Simulation summary

According to r²SCAN, SnGa4S7 (space group Pc) has a formation energy of -0.8 eV/atom. According to GGA-PBEsol, BaScAuTe3 (space group Cmcm) (-2.4% biaxial strain in the (001) plane) has a strain energy Es of 11.19 meV atom⁻¹ and a direction-averaged in-plane stress σip (positive for tension) of -2.708 GPa.